Calculated properties

Q: What does r2SCAN give for an oxygen vacancy near the a-SiO2/β-Ga2O3(010) interface (3.7 Å from interface 1 on the β-Ga2O3 side, 3-fold Ga-coordinated site) (remark: one site in one model; shallow levels aren't counted)?
A: The stable charge with the Fermi level at the VBM of β-Ga2O3 is 2 e and the favored defect charge state with the Fermi level at E_C of β-Ga2O3 is 0.00 e.